First-principles data

Within PET-OMat-S (machine-learned potential), RhCuNb$_2$ [C2/m] is found to have a bulk modulus B of 190 GPa.
V$_2$Nb$_4$C$_3$ [P31m] was studied in DFT-PBEsol, where its wavenumber of the lowest-lying optical phonon at the Brillouin zone centre (negative if imaginary) equals 166.9 cm^-1, its basal-plane resistivity due to electron-phonon scattering at 300 K equals 47.02 μΩ·cm, its ρ$_c$ (phonon-limited, 300 K) equals 41.22 μΩ·cm, its λ$_{ep}$ equals 0.390 and its mean free path of electrons at 300 K equals 5.413 nm.